cleavage of bromine from surface-bound SiBr₂CH₃, with SiBrCH₃ and Br both staying adsorbed, on tetragonal MoSi₂(112) terminated by silicon by harmonic transition-state theory on rev-vdW-DF2 (remark: this method missed its lab check on barriers) -> 200 °C forward rate constant, log10(k/s⁻¹) 7.4, 300 °C forward rate constant, log10(k/s⁻¹) 8.3, 400 °C forward rate constant, log10(k/s⁻¹) 8.9, log10(k_rev/s⁻¹) at 300 °C, per site at unit coverages 5.0
F-transfer step from adsorbed CF₃C(O)CHC(CF)O to the Ru(0001) surface, CF₃C(O)CHC(CF)O* → CC(O)CHC(CF₃)O* + F* by harmonic transition-state theory on optB88-vdW//rev-vdW-DF2 (remark: the same calculation in rev-vdW-DF2 missed its lab check on barriers) -> 200 °C forward rate constant, log10(k/s⁻¹) 8.6, 300 °C forward rate constant, log10(k/s⁻¹) 9.4, 400 °C forward rate constant, log10(k/s⁻¹) 10.0, log10(k_rev/s⁻¹) at 300 °C, per site at unit coverages 2.4
the reaction SiHF2* → SiF2* + H* on Mo(111) by harmonic transition-state theory on r2SCAN+rVV10//rev-vdW-DF2 (remark: the same calculation in rev-vdW-DF2 missed its lab check on barriers) -> 200 °C forward rate constant, log10(k/s⁻¹) 10.5, 300 °C forward rate constant, log10(k/s⁻¹) 11.0, 400 °C forward rate constant, log10(k/s⁻¹) 11.3, log10(k_rev/s⁻¹) at 300 °C, per site at unit coverages 9.3
reaction Rh(EtCp)* → Rh(cyclo[C(CHCH3)CHCHCHCH])* + H* on Rh(111) precovered with 4.0 N per nm², 1.01 nm² cell by harmonic transition-state theory on r2SCAN+rVV10//rev-vdW-DF2 (remark: the same calculation in rev-vdW-DF2 missed its lab check on clean surfaces' barriers; the slab's lower magnetic state isn't used) -> 200 °C forward rate constant, log10(k/s⁻¹) 3.6, 300 °C forward rate constant, log10(k/s⁻¹) 5.1, 400 °C forward rate constant, log10(k/s⁻¹) 6.2, log10(k_rev/s⁻¹) at 300 °C, per site at unit coverages 7.4